DFT results

CH2ClF in P21, pressurized to 1 GPa / HSE06+D3 / maximum first-shell bond length around carbon: 1.085 Å / volume strain ε_V: -10.37 %
Mg2C3 in C2/m, under biaxial strain of -1.5% in the (100) plane / HSE / maximum first-shell bond length around carbon: 1.317 Å / (100) out-of-plane strain: 1.575 %
AgCNS in Pnnm, under biaxial strain of +1.5% in the (001) plane / HSE / maximum first-shell bond length around carbon: 1.158 Å / (001) out-of-plane strain: -0.811 %
CN in Pnnm, under biaxial strain of -3% in the (010) plane / HSE / maximum first-shell bond length around carbon: 1.586 Å / (010) out-of-plane strain: 1.785 %
HgCN2 in P21/c, under biaxial strain of -1.5% in the (010) plane / r2SCAN+rVV10 / maximum first-shell bond length around carbon: 1.277 Å / (010) out-of-plane strain: 1.233 %
HfSiC2 in Pmc21, -2.4% biaxial strain in the (001) plane / HSE / maximum first-shell bond length around carbon: 2.091 Å / (001) out-of-plane strain: 3.208 %
ZrTa2C in Cmmm / r²SCAN / maximum first-shell bond length around carbon: 2.417 Å